{"compound": "Ga4Al3BN4As4", "space_group": "P3m1, No. 156", "method": "WC", "remark": "doubtful: it includes the strain energy of another functional's geometry", "enthalpy of mixing ΔH_mix from the P3m1 end members GaAlNAs and GaBNAs [meV per atom]": 33.90}